Compound & Case & Theory & Remark & C_Q(¹⁷O) [MHz] & η$_Q$ \\
\hline
amorphous InGaZnO_x (In/Ga/Zn molar ratio 10/1/1) & O atom (bonded to 4 In; 2.94 Å from the defect) at interstitial H (charge -1; as a hydroxyl; nearest metals Ga at 2.7 Å, Zn at 2.7 Å, In at 2.8 Å, In at 3.0 Å and In at 3.2 Å) & DFT (r2SCAN) & such values missed their lab check; a learned potential made the glass; it may ionize in a larger cell; metals trap two of the electrons, and in HSE06 such forms are almost never as stable as charge +1; includes a lasting rearrangement of the glass & 1.74 & 0.78 \\